DFT results

- N on O's site in amorphous InGaZnO4, at an O site originally bonded to Ga at 1.88 Å, Zn at 2.06 Å, Ga at 2.15 Å, In at 2.18 Å, Fermi level at the conduction band minimum, against ½N2 and ½O2: DD-PBE0 (remark: a learned potential made the glass; not checked against measurements, and a related check on crystals missed; one site in one model; may include the glass's own relaxation; includes a lasting rearrangement of the glass) formation energy (charge +1) 6.03 eV
- the gas-phase reaction WO2Br2 → WO2Br + Br: a collision-limit estimate on ωB97M(2)//PBE0-D3(BJ) with Lindemann falloff (remark: not checked against measurements) log10 of an upper bound on the rate constant in s⁻¹ (300 °C, in 100 Pa of N2) -19.1
- single silicon atom adsorbed on the calcium-terminated (110) face of CaSi in the CrB structure, ideal cut, lowest-energy termination: RPBE (remark: the same calculation in r2SCAN missed its lab check on pure metals' adatoms; its lowest form is Si vacancy plus 2 × Si adatom; uses lower magnetic states in which it wasn't relaxed; this ideal face wouldn't be stable in equilibrium) migration barrier (along [001]) 0.78 eV, saddle-point energy relative to the unreconstructed defect (along [001]) 0.68 eV
- Cu (Fm-3m), B-C pair (interstitial B and interstitial C), 108-site supercell, 4.35 Å apart, sharing no host neighbours, B beside 6 Cu, C beside 6 Cu: r2SCAN (remark: not checked against measurements; the lone B has another site of nearly the same energy) binding energy (positive if they attract) 0.044 eV
- isolated S⁰–Ta⁰ atom pair, lowest electronic state found, head-on collision, by centre-of-mass energy: scalar-relativistic PBE0 (remark: not checked against measurements; lacks spin-orbit coupling, which matters here) distance of closest approach (at 1 eV) 1.642 Å, distance of closest approach (at 3 eV) 1.596 Å, distance of closest approach (at 10 eV) 1.483 Å, distance of closest approach (at 30 eV) 1.306 Å, distance of closest approach (at 100 eV) 1.047 Å, distance of closest approach (at 300 eV) 0.812 Å
- Σ43 (335)[1-10] symmetric tilt grain boundary in fcc Au: LAK + Landauer transport (remark: the same calculation in r2SCAN missed its lab check; a lower structure may exist) specific resistance 0.184 fΩ m², mean electron reflection probability 13.6 %, Landauer conductance per area 0.7423 ×10¹⁵ S/m²
- Ru(0001)/β-Si3N4(0001) CSL heterointerface containing Ag, substituting on the most open Ru site, one solute atom per 1.58 nm², matched at 25:3 surface cells, rotated by 30°, Si3N4 strained by 2.6% and 2.6%: r2SCAN (remark: not checked against measurements; an idealized interface, with no sites tried inside the Si3N4) segregation energy from a substitutional site in bulk Ru (negative if bound) -1.54 eV
- bare Ru(0001) slab, inhibitor layer of hexanethiol (bound by HexSH → C6H13S* + ½ H2), 1.57 nm² cell: rev-vdW-DF2//r²SCAN+rVV10 (remark: r2SCAN+rVV10 missed its lab check on layers' densities and losses) saturation coverage (until sites run out or further molecules gain over 2.0 eV less than the first) 5.7 molecules per nm²
- MoO2Cl2 on a free-standing WS2 monolayer, coverage 0.72 per nm², intact: ωB97M-V//r²SCAN+rVV10 (remark: not checked against measurements) adsorption energy (negative if bound) -0.49 eV
- aqueous [Cu(C6H6O7)(H2O)3], octahedral, doublet, ligand bound by 1 alcohol OH and 2 carboxyl O, protonated at carboxyl O and coordinated alcohol O; ligand, in any protonation state: citrate: B3LYP-D4/C-PCM with 12 explicit outer waters mean bond length from Cu to the ligand's carboxyl O 1.988 Å, mean bond length from Cu to the ligand's alcohol OH 2.379 Å, mean bond length from Cu to water 2.141 Å, number of hydrogen bonds donated to the outer waters 6, number of hydrogen bonds accepted from the outer waters 9
- the hcp Ru(0001) / FeB-type TiSi(010) junction, listed from the bottom up, matched at 15:3 surface cells, strained by up to 1.6%, each crystal's close-packed rows turned from the last one's by 8°: r2SCAN (remark: an idealized interface) net Bader charge per area of the lower Ru -4.9 e/nm², net Bader charge per area of the upper TiSi 4.9 e/nm²
- W(110) (clean surface), N atom (bonded to 2 C, and to 2 W of the surface) of intact adsorbed imidazole, coverage 0.88 per nm²: r²SCAN ΔSCF on r²SCAN+rVV10 geometries (remark: its lab check passed, but had no case like this) core-level N 1s binding energy (from the Fermi level, calibrated to one measured line) 398.57 eV
- Ga-Zn-O in the amorphous phase (Ga:Zn at. ratio 1:2), Zn atom (bonded to 4 O; 3.97 Å from the defect) at interstitial H (charge -1; as H on metal; nearest metals Zn at 1.7 Å, Zn at 1.7 Å, Zn at 2.8 Å, Ga at 2.8 Å and Zn at 3.1 Å): r2SCAN (remark: not checked against measurements; a learned potential made the glass; usually not the lowest form at this charge; without the cell's charged background, about 0.2 eV higher per unit of positive charge; with the core hole its sign may differ) initial-state Zn 1s binding-energy shift (relative to its element's mean in the defect-free film) 0.01 eV, initial-state Zn 1s binding-energy shift (relative to the same atom without the defect) -0.20 eV
- amorphous In-Zn oxide (In:Zn = 5:1), O atom (bonded to 4 In; 2.59 Å from the defect) at interstitial H (charge -1; as H on metal; nearest metals In at 1.8 Å, In at 2.6 Å, In at 2.7 Å, In at 3.0 Å and In at 3.1 Å): LAK on r²SCAN geometries (remark: such values missed their lab check; a learned potential made the glass; usually not the lowest form at this charge) quadrupole coupling C_Q of ¹⁷O -2.34 MHz
- O_i in a-In-Zn-O (In:Zn = 1:2), charge 0, as a peroxide ion, with O bonded to In at 2.18 Å, In at 2.23 Å, In at 2.32 Å, and O bonded to Zn at 2.02 Å, Zn at 2.05 Å, Zn at 2.27 Å: r2SCAN (remark: a learned potential made the glass) O-O bond length 1.477 Å, highest harmonic wavenumber of the defect's atoms, with the host held 866 cm-1, mean Bader charge of that O -0.71 e
- reaction of WOCl4 with SiHCl3 to form WO(SiCl3)Cl3 and HCl in the gas phase: ωB97X-D3(BJ) W-Cl distance (reacting bond in the first reactant) 2.28 Å, W-Cl Mayer bond order (reacting bond in the first reactant) 1.10, Hirshfeld charge on the W in the first reactant 0.69 e, H-Si distance (reacting bond in the second reactant) 1.47 Å, H-Si Mayer bond order (reacting bond in the second reactant) 0.94